DFT results

crystal & symmetry & functional & calculated smallest direct gap [eV] \\
\hline
Cs$_2$SrMg$_2$S$_4$ & C2/m & DFT (PBEsol) & 2.747 \\